{"compound": "trigonal magnesium silicon nitride (MgSiN2)", "space_group": "P3m1", "method": "MACE-MPA-0 (machine-learned potential)", "lowest optical phonon at the zone centre (negative if imaginary) [cm⁻¹]": 174.6}
{"compound": "wurtzite InN", "space_group": "P63mc", "method": "PBEsol+D3(BJ)", "lowest optical phonon at the zone centre (negative if imaginary) [cm⁻¹]": 75.70}
{"compound": "chalcopyrite BeSnAs2", "method": "r2SCAN meta-GGA", "lowest optical phonon at the zone centre (negative if imaginary) [cm⁻¹]": 83.79}
{"compound": "2H-tungsten(IV) selenide", "system": "-1.2% strain applied along the [0001] axis", "method": "PBE+D3(BJ)", "lowest optical phonon at the zone centre (negative if imaginary) [cm⁻¹]": 28.88, "mean electronic relative permittivity": 13.37}
{"compound": "rhombohedral Sb2CoFeO6", "space_group": "R3", "method": "PET-OMat-S (machine-learned potential)", "lowest optical phonon at the zone centre (negative if imaginary) [cm⁻¹]": 80.72}
{"compound": "tetragonal niobium monophosphide (NbP)", "space_group": "I4_1md", "system": "under biaxial strain of +1% in the (001) plane, other dimensions fixed", "method": "r2SCAN meta-GGA", "lowest optical phonon at the zone centre (negative if imaginary) [cm⁻¹]": 178.1}
{"compound": "β-tellurium(VI) oxide", "method": "r2SCAN meta-GGA", "lowest optical phonon at the zone centre (negative if imaginary) [cm⁻¹]": 226.5}
{"compound": "cubic diamond (carbon)", "system": "uniaxial [001] strain of -3%, laterally clamped", "method": "vdW-DF-cx", "lowest optical phonon at the zone centre (negative if imaginary) [cm⁻¹]": 1342}
{"compound": "cubic RuGe2", "space_group": "Fm-3m", "system": "lattice parameters set to RuCu2 values", "method": "DFT (PBEsol)", "lowest optical phonon at the zone centre (negative if imaginary) [cm⁻¹]": 199.5}
{"compound": "rhombohedral NbSiC2", "space_group": "R3m", "method": "MACE-MPA-0 (machine-learned potential)", "lowest optical phonon at the zone centre (negative if imaginary) [cm⁻¹]": 142.4}
{"compound": "BN", "space_group": "F-43m", "system": "+2% biaxial strain in the (001) plane", "method": "GFN1-xTB (tight binding)", "lowest optical phonon at the zone centre (negative if imaginary) [cm⁻¹]": 966.1}
{"compound": "sinoite (disilicon dinitride oxide)", "system": "+1% strain applied along the [001] axis", "method": "DFT (PBE)", "lowest optical phonon at the zone centre (negative if imaginary) [cm⁻¹]": 168.1, "mean electronic relative permittivity": 3.360, "long-wavelength refractive index (mean over directions)": 1.833, "measured": "unstrained Si2N2O (sinoite, Cmc21): refractive index = 1.74 (at 589 nm, least principal value)"}
{"compound": "monoclinic CaZn2CdO4", "space_group": "Pm", "method": "SevenNet-0 (machine-learned potential)", "lowest optical phonon at the zone centre (negative if imaginary) [cm⁻¹]": 64.03}
{"compound": "cubic LiIn3", "space_group": "Pm-3m", "method": "PBEsol+D3(BJ)", "lowest optical phonon at the zone centre (negative if imaginary) [cm⁻¹]": 70.81}
{"compound": "cubic NaO3I", "space_group": "P2_13", "method": "DFT (PBEsol)", "lowest optical phonon at the zone centre (negative if imaginary) [cm⁻¹]": 68.61, "mean electronic relative permittivity": 3.565, "long-wavelength refractive index (mean over directions)": 1.888, "birefringence (extraordinary less ordinary index)": 0.000, "measured": "NaO3I (orthorhombic, Pnma): refractive index = 1.58 (at 589 nm, least principal value)"}
{"compound": "CaPb3I8", "system": "2D slab, both in-plane lattice constants changed by +1.5%", "method": "PET-MAD-S 1.6 (machine-learned potential)", "lowest optical phonon at the zone centre (negative if imaginary) [cm⁻¹]": 24.55}
{"compound": "tetragonal ordered Sc0.25Ga0.25Al0.5N", "space_group": "P-42m", "system": "-0.8% equibiaxial strain in (001)", "method": "DFT (PBEsol)", "lowest optical phonon at the zone centre (negative if imaginary) [cm⁻¹]": 208.0, "mean electronic relative permittivity": 5.697}
{"compound": "3R-copper indium oxide", "method": "DFT (PBE)", "lowest optical phonon at the zone centre (negative if imaginary) [cm⁻¹]": 122.0}
{"compound": "orthorhombic NbTi3Si4", "space_group": "Pmmm", "method": "PET-OMAD-S (machine-learned potential)", "lowest optical phonon at the zone centre (negative if imaginary) [cm⁻¹]": -34.64}
{"compound": "TiAl", "space_group": "P-6m2", "system": "at 4 GPa", "method": "AM05", "lowest optical phonon at the zone centre (negative if imaginary) [cm⁻¹]": 190.3}
{"compound": "rhombohedral AgScF4", "space_group": "R-3m", "method": "SevenNet-0 (machine-learned potential)", "lowest optical phonon at the zone centre (negative if imaginary) [cm⁻¹]": 69.97}
{"compound": "orthorhombic PtPdSi2", "space_group": "Pmc2_1", "method": "PET-OMat-S (machine-learned potential)", "lowest optical phonon at the zone centre (negative if imaginary) [cm⁻¹]": 36.57}
{"compound": "Zr2TiSiO8", "space_group": "Cmmm", "method": "rigid-ion Morse (force field)", "lowest optical phonon at the zone centre (negative if imaginary) [cm⁻¹]": -60.29}
{"compound": "tetragonal RbLaHf2O6", "space_group": "P4/mmm", "method": "DFT (PBE)", "lowest optical phonon at the zone centre (negative if imaginary) [cm⁻¹]": -69.67}
{"compound": "rutile SnO2", "space_group": "P42/mnm", "system": "-1% biaxial strain in the (001) plane", "method": "DFT (PBE)", "lowest optical phonon at the zone centre (negative if imaginary) [cm⁻¹]": 102.1}
{"compound": "AgCuS", "space_group": "Cmcm", "system": "+3% biaxial strain in the (001) plane", "method": "PET-OMat-S (machine-learned potential)", "lowest optical phonon at the zone centre (negative if imaginary) [cm⁻¹]": 38.27}
{"compound": "orthorhombic Sr2SI2", "space_group": "Ibam", "method": "MACE-MPA-0 (machine-learned potential)", "lowest optical phonon at the zone centre (negative if imaginary) [cm⁻¹]": -26.24}
{"compound": "hexagonal InBNP", "space_group": "P-6m2", "method": "PBE+D3", "lowest optical phonon at the zone centre (negative if imaginary) [cm⁻¹]": -140.4}
{"compound": "TaWSi4", "space_group": "Cmmm", "system": "-0.75% uniaxial strain along [001]", "method": "r2SCAN meta-GGA", "lowest optical phonon at the zone centre (negative if imaginary) [cm⁻¹]": 148.8}
{"compound": "CuAu-ordered Ga0.5Al0.5As", "system": "-1% strain applied along the [001] axis", "method": "GFN1-xTB (tight binding)", "lowest optical phonon at the zone centre (negative if imaginary) [cm⁻¹]": 57.49}
{"compound": "elemental ruthenium (Ru)", "method": "DFT (PBE)", "lowest optical phonon at the zone centre (negative if imaginary) [cm⁻¹]": 188.4}
{"compound": "HfTi2N2O", "space_group": "I4mm", "method": "MACE-MPA-0 (machine-learned potential)", "lowest optical phonon at the zone centre (negative if imaginary) [cm⁻¹]": 124.0}